First-principles data

We ran HSE06 on a native O interstitial in hexagonal lanthanum sesquioxide (space group P-3m1, No. 164) (charge +1, spin 1/2, about Ci symmetry, nucleus: La with 7 O at 2.37 to 2.75 Å, 4.11 Å from the atom with the most spin, mean of 2 alike) (remark: this charge is never the stable one; the isotropic part lacks core polarization) and found that its smallest-magnitude principal value of the HFC tensor A(¹³⁹La) is 0.56 MHz, its middle eigenvalue of the ¹³⁹La hyperfine interaction tensor (ordered by absolute value) is 0.76 MHz and its largest-magnitude principal value of the ¹³⁹La hyperfine tensor is 2.06 MHz.